Simulation summary

Formula  Space group  Theory  Remark  ΔE_mix vs. P-3m1 RaCd2As2 and P-3m1 SrCd2As2 [meV atom⁻¹]
RaSr2Cd6As6  P-31m  SCAN0  doubtful: it includes the strain energy of another functional's geometry  11.66